DFT results

The point defect Cu$_{Hg}$ in tetragonal CuHg$_{2}$AlS$_{4}$ (I$\bar{4}$) (site 2b at 0 0 0.5) was studied in DD-RSH-CAM (remark: further charges may be stable), where its transition level above valence band (0/-1) equals 1.31 eV and its transition level below conduction band (0/-1) equals 0.46 eV.